DFT results

bare amorphous InGaZnO4, surface In atom (bonded to 3 O, and to C of the adsorbate; 0.5 Å below the adsorbate-free surface's top heavy atom) beside reacted MgCp2 (split into C5H5Mg (on O and Zn) and C5H5 (on In)), coverage 0.86 per nm² by r2SCAN+rVV10 (remark: one small patch, and a learned potential made the glass; other products may be lower) → d_min(In–O) 1.97 angstrom, max. In-O bond distance 2.21 angstrom, In(surface)-C(adsorbate) bond distance 2.21 angstrom
bare bixbyite In2O3(111), surface In atom (bonded to 5 O, and to Cl of the adsorbate; 1.0 Å below the adsorbate-free surface's top heavy atom; one of 2 alike) beside the adsorbed product of the step HfCl4 → HfCl3* + Cl*, coverage 0.56 per nm² by r2SCAN+rVV10 (remark: the product may have lower forms) → d_min(In–O) 2.10 angstrom, max. In-O bond distance 2.25 angstrom, In(surface)-Cl(adsorbate) bond distance 2.63 angstrom